Within transition-state theory on RPBE with r²SCAN+rVV10's prefactor, Mo/W(110) (single adatom, 1.5% biaxial compression) (remark: not checked against measurements) is found to have a Γ_hop per path in the easiest direction at 25 °C of 0.26 s⁻¹, a Γ_hop per path in the easiest direction at 100 °C of 100 s⁻¹, a Γ_hop per path in the easiest direction at 250 °C of 90000 s⁻¹ and a Γ_hop per path in the easiest direction at 400 °C of 3.9e+06 s⁻¹.

Within transition-state theory on RPBE with r²SCAN+rVV10's prefactor, an individual Co atom on the (0001) surface of Ru (remark: the same calculation in r2SCAN+rVV10 missed its lab check on barriers) is found to have a Γ_hop per path in the easiest direction at 25 °C of 1.7e+08 s⁻¹, a Γ_hop per path in the easiest direction at 100 °C of 1.2e+09 s⁻¹, a Γ_hop per path in the easiest direction at 250 °C of 1.1e+10 s⁻¹ and a Γ_hop per path in the easiest direction at 400 °C of 3.7e+10 s⁻¹.

Within transition-state theory on r²SCAN+rVV10, a single Cr adatom on Mo(110) (remark: this method missed its lab check on barriers; functionals disagree on its spin) is found to have a Γ_hop per path in the easiest direction at 25 °C of 1.7e+07 s⁻¹, a Γ_hop per path in the easiest direction at 100 °C of 1.9e+08 s⁻¹, a Γ_hop per path in the easiest direction at 250 °C of 2.9e+09 s⁻¹ and a Γ_hop per path in the easiest direction at 400 °C of 1.3e+10 s⁻¹.

Within transition-state theory on RPBE with r²SCAN+rVV10's prefactor, a single Cu adatom on Cu(100) with Ir in a quarter of its top layer (remark: not checked against measurements; the adatom is partly embedded, or the surface buckles under it; the added element's arrangement is assumed) is found to have a Γ_hop per path in the easiest direction at 25 °C of 3.6e+06 s⁻¹, a Γ_hop per path in the easiest direction at 100 °C of 5.8e+07 s⁻¹, a Γ_hop per path in the easiest direction at 250 °C of 1.4e+09 s⁻¹ and a Γ_hop per path in the easiest direction at 400 °C of 8.2e+09 s⁻¹.

an individual Ru atom on the (100) surface of Ir was studied in transition-state theory on PBEsol with r²SCAN+rVV10's prefactor (remark: the same calculation in r2SCAN+rVV10 missed its lab check on barriers), where its Γ_hop per path in the easiest direction at 25 °C equals 6.2e-08 s⁻¹, its Γ_hop per path in the easiest direction at 100 °C equals 0.00056 s⁻¹, its Γ_hop per path in the easiest direction at 250 °C equals 18 s⁻¹ and its Γ_hop per path in the easiest direction at 400 °C equals 5700 s⁻¹.

Within transition-state theory on RPBE, one Co adatom on Co(0001) with substitutional Au at x = 0.25 in the first atomic layer (remark: not checked against measurements; the added element's arrangement is assumed) is found to have a Γ_hop per path in the easiest direction at 25 °C of 11 s⁻¹, a Γ_hop per path in the easiest direction at 100 °C of 2300 s⁻¹, a Γ_hop per path in the easiest direction at 250 °C of 1.1e+06 s⁻¹ and a Γ_hop per path in the easiest direction at 400 °C of 3.2e+07 s⁻¹.

Within transition-state theory on r²SCAN+rVV10, a single Ru adatom on 3% biaxially tensile-strained Ta(110) (remark: not checked against measurements) is found to have a Γ_hop per path in the easiest direction at 25 °C of 0.98 s⁻¹, a Γ_hop per path in the easiest direction at 100 °C of 270 s⁻¹, a Γ_hop per path in the easiest direction at 250 °C of 170000 s⁻¹ and a Γ_hop per path in the easiest direction at 400 °C of 6e+06 s⁻¹.